Calculated properties

crystal; symmetry; system; functional; remark; result; lab value
Pd6AgGa2; Fmmm; -; optB88-vdW; doubtful: it includes the strain energy of another functional's geometry; formation energy from the elements -0.37 eV per atom; -
In2Pt3; P6_3/mmc; substitutional tantalum impurity at the indium site (site 2 of 3), 1/16 substitution; SG4; doubtful: it includes the strain energy of another functional's geometry; substitution energy 0.75 eV; -
Al3InAs4; P-4m2; substitutional germanium impurity at the arsenic site (site 1 of 5), 3.12% Ge doping; HSE; doubtful; net spin magnetisation per cell 1 μ_B; -
VN; I41md; -; HISS; -; theoretical E_g 0.57 eV; VN (NaCl type, Fm-3m): band gap 0 eV (a metal, no gap)
Si4C; R-3m; -; GGA-PBEsol; -; volume 15.7 Å³/atom; -
VNbO5; P2_1/m; (010) facet, slab thickness = 7.4 Å; HSE; -; theoretical smallest valence-to-conduction band gap at the same k-point 3.632 eV; -
BeHg3Te4; Amm2; Ag substituting for Hg (site 2 of 2), 1 in 12; r²SCAN; -; substitution energy 0.43 eV; -
TaBa2As3; -; thin (100)-oriented layer, thickness t ≈ 13 Å (ordered-cell indices); GGA-PBEsol; doubtful; electronic DOS in a window of about ±0.2 eV centered on the Fermi energy 0.307 states/eV per atom; -
AgLuTe2; P-42_1m; -; SevenNet-0 (machine-learned potential); -; volume 29.3 Å³/atom; -
Sn4Ni2Co; C2/m; -; HSE; -; theoretical E_g 0.00 eV; -
Ga3In2P4Sb; Cm; substitutional selenium impurity at the phosphorus site (site 4 of 4), 1/12 substitution; HSE; -; substitution energy 0.42 eV; -
PuCoC2; Amm2; (010) surface, 6.7 Å film; PET-OMat-S (machine-learned potential); -; surface energy σ 2.21 J/m²; -
Cr4W3V; P4/mmm; (110) facet, slab thickness = 10.5 Å; HSE; doubtful: it includes the strain energy of another functional's geometry; surface energy σ 3.73 J/m²; -
BaPbO3; Imma; neutral Pb-on-Ba antisite, 30-atom cell, from the pure elements; r²SCAN; -; formation energy E_f 4.35 eV; -
Pb3Se2Te; P-3m1; (11-20) facet, slab thickness = 6.6 Å; r2SCAN+rVV10; -; E_vac − E_CBM 4.46 eV; -
HfPd2Au; P4/mmm; (110) surface, 4.8 Å film; BLYP; doubtful: it includes the strain energy of another functional's geometry; surface energy σ 0.68 J/m²; -
InAg2MgF7; Imma; -; r2SCANh; -; "theoretical largest eigenvalue gap in the neighborhood of the Fermi level 2.938 eV; theoretical occupied-unoccupied gap 2.938 eV"; -
Nb2Si3C5; P3m1; substitutional antimony impurity at the silicon site (site 3 of 3), 16.7% Sb doping; GGA-PBEsol; -; electronic DOS in a window of about ±0.4 eV centered on the Fermi energy 0.285 states/eV per atom; -
SnInSe3; P-1; (001) facet, slab thickness = 14.4 Å; GGA-PBEsol; -; electronic DOS in a window of about ±0.2 eV centered on the Fermi energy 0.287 states/eV per atom; -
Pd12W2V; I4/m; -; r²SCAN; -; "electronic DOS in a window of about ±0.4 eV centered on the Fermi energy 0.741 states/eV per atom; enthalpy of mixing ΔH_mix from the I4/m end members VPd4 and WPd4 -0.935 meV per atom"; -
MoNbSi; Pnma; (001) facet, slab thickness = 4.0 Å; SCAN+rVV10; -; electronic DOS in a window of about ±0.2 eV centered on the Fermi energy 0.862 states/eV per atom; -
YRh2B2C; Fmmm; -; OFR2; -; theoretical E_g 0.00 eV; -
VHf3S2Se6; Cm; -; r2SCAN+D3(BJ); -; "electronic DOS in a window of about ±0.4 eV centered on the Fermi energy 0.273 states/eV per atom; DOS spin polarization near E_F 61.47 %; largest local magnetic moment (spin contribution) 1.297 μ_B"; -
CdHg3ZnSe5; Imm2; neutral Zn-on-Hg antisite (site 1 of 3), 30-atom cell, from the pure elements; r2SCAN+SOC; doubtful: it includes the strain energy of another functional's geometry; formation energy E_f -1.04 eV; -
WSTe; Cm; neutral tellurium antisite on the sulfur site (site 4 of 4), cell size N_atoms = 24; r2SCAN+rVV10; -; "mean outward relaxation of the nearest neighbours around the defect 0.081 angstrom; max. displacement of host atoms 0.149 angstrom"; -
Zr3O; -; thin (10-10)-oriented layer, ≈8 Å thick, O → C substitution at the outermost O sites; GGA-PBEsol; -; electron work function 3.15 eV; -
Sc3Ru2PdIn3; P-62m; (10-10) surface, 19.8 Å film; optB88-vdW; -; electron work function 4.01 eV; -
In2Te3; R-3c; (0001) surface, 10.0 Å film; HSE; -; theoretical E_g 0.67 eV; bulk In2Te3 (sphalerite, high-temperature, F-43m): band gap 1.0 eV (298 K, approximate)
Cu2SiTe4; I-42m; neutral silicon vacancy defect, 35-atom supercell, elemental reference states; r2SCAN+SOC; doubtful: it includes the strain energy of another functional's geometry; formation energy E_f 1.38 eV; -
GaTi2C MAX phase; -; substitutional bromine impurity at the carbon site, 1/8 substitution; vdW-DF3-opt1; -; electronic DOS in a window of about ±0.4 eV centered on the Fermi energy 0.459 states/eV per atom; -
InNbO4 (indium orthoniobate); P2/c; (001) facet, slab thickness = 7.7 Å; GGA-PBEsol; -; valence band maximum below the vacuum level 6.60 eV; -
BeP2; C2/c; -; TASK; -; "theoretical largest eigenvalue gap in the neighborhood of the Fermi level 1.262 eV; theoretical occupied-unoccupied gap 1.262 eV"; -